Calculated properties

At the PBEsol level, TiSe (P-6m2) (on the lattice of ZrSe) shows an elastic stiffness c13 of 22.92 GPa, an elastic stiffness c33 of 150.5 GPa, an elastic stiffness c44 of 66.68 GPa, a Poisson's ratio (Voigt–Reuss–Hill average) of 0.127, a vL (polycrystal) of 4.912 km/s and a polycrystalline shear wave velocity of 3.212 km/s. At the PBEsol level, K2AgCuTe2 (P-6m2) shows an elastic stiffness c13 of 11.25 GPa, an elastic stiffness c33 of 28.83 GPa, an elastic stiffness c44 of 12.49 GPa, a Poisson's ratio (Voigt–Reuss–Hill average) of 0.255, a vL (polycrystal) of 3.357 km/s and a polycrystalline shear wave velocity of 1.924 km/s. At the r2SCAN level, LaCoPtSi2 (P4/nmm, no. 129) (lattice parameters set to LaIrPtSi2 values) shows an elastic stiffness c13 of 85.44 GPa, an elastic stiffness c33 of 140.1 GPa, an elastic stiffness c44 of 68.17 GPa, a largest local magnetic moment (spin contribution) of 0.817 μB, a Poisson's ratio (Voigt–Reuss–Hill average) of 0.287 and a vL (polycrystal) of 4.702 km/s. According to r2SCAN, SiGe (I-4) has an elastic stiffness c13 of 52.55 GPa, an elastic stiffness c33 of 148.7 GPa, an elastic stiffness c44 of 76.41 GPa, a Poisson's ratio (Voigt–Reuss–Hill average) of 0.200, a hardness (Vickers, empirical estimate) of 9.572 GPa and a vL (polycrystal) of 6.567 km/s.